DFT results

BaPdTeO$_{6}$ (#149), Sb$_{\mathrm{Te}}$ defect by r2SCAN with HSE06 band edges -> number of unpaired electrons (q = 0) 1, number of unpaired electrons (q = -1) 0.00
magnesium germanium nitride (#122), Al$_{\mathrm{Ge}}$ defect by r2SCAN with HSE06 band edges (remark: further charges may be stable) -> (−1/0) level relative to the valence band maximum 0.82 eV, (−1/0) level's depth below the conduction band minimum 3.14 eV
MgNb$_{2}$O$_{4}$ (#57), (110) facet, top layer Nb$_{2}$O, then 3 O, from the bulk band edges by HSE06 -> ionization potential 4.09 eV
Cu$_{2}$MgSiSe$_{4}$ (#31), Al$_{\mathrm{Mg}}$ defect by r2SCAN with HSE06 band edges -> ZPL (h⁺ capture at q = 0) 1.86 eV, structural relaxation energy after a defect of charge 0 captures a hole 0.21 eV, ⟨ħω⟩ (h⁺ capture, initial q = 0) 28 meV, lower-bound Huang-Rhys factor for capture of a hole by the defect with charge 0 7.5, classical energy barrier for hole capture by multiphonon emission at charge 0 3.17 eV, luminescence band maximum for radiative capture of a hole by the defect with charge 0 1.65 eV
Bi2MgO6 (P42/mnm), N on O's site, site 4f at 0.3 0.3 0, in equilibrium with the phases into which the crystal would decompose by r2SCAN with HSE06 band edges -> formation energy at the VBM for charge state +1 4.32 eV, formation energy at the VBM for charge state 0 5.35 eV
Tl$_{2}$Hg$_{3}$S$_{4}$ (#15), (100) facet, top layer TlS, then S, from the bulk band edges by HSE06 -> electron affinity 3.47 eV
theta-aluminum(III) oxide, V$_{\mathrm{Al}}$–V$_{\mathrm{O}}$ by r2SCAN -> complex binding energy (isolated defects minus complex) for (V$_{\mathrm{Al}}$-V$_{\mathrm{O}}$)$^{•}$ formed from V$_{\mathrm{Al}}$′ + V$_{\mathrm{O}}^{••}$ 2.88 eV, complex binding energy (isolated defects minus complex) for (V$_{\mathrm{Al}}$-V$_{\mathrm{O}}$)$^{×}$ formed from V$_{\mathrm{Al}}$′′ + V$_{\mathrm{O}}^{••}$ 3.90 eV
α-BaSn(PO$_{4}$)$_{2}$, K$_{\mathrm{Ba}}$ defect by r2SCAN with HSE06 band edges (remark: further charges may be stable) -> zero-phonon energy for electron capture at a centre of charge 0 4.36 eV, lattice relaxation energy for electron capture by the 0 charge state 1.43 eV, average phonon energy ⟨ħω⟩ for electron trapping at a defect of charge 0 83 meV, lower-bound estimate of the Huang–Rhys parameter S for electron trapping in charge state 0 17.1, classical electron capture barrier ΔE$_{b}$ (initial charge 0) 1.50 eV, emission peak energy for radiative electron capture in charge state 0 2.93 eV
Bi$_{2}$AsS$_{2}$ (#12), (100) facet, top layer S, then Bi and As by r2SCAN+rVV10 -> displacement of surface sulfur atoms away from the middle of the slab 0.06 angstrom
Er2ReB6 (Pbam), (041) surface, ending in B over 2 B by r2SCAN -> displacement of surface boron atoms away from the middle of the slab -0.33 angstrom
rock-salt MgSe (Fm-3m), interstitial H by r2SCAN with HSE06 band edges -> number of unpaired electrons (q = +1) 0.00, number of unpaired electrons (q = 0) 1, number of unpaired electrons (q = -1) 0.00
NiSnF$_{6}$ (#148), (10$\bar{1}$1) facet, top layer half a layer of Ni, then F, from the bulk band edges by r2SCAN+U -> ionization potential 9.44 eV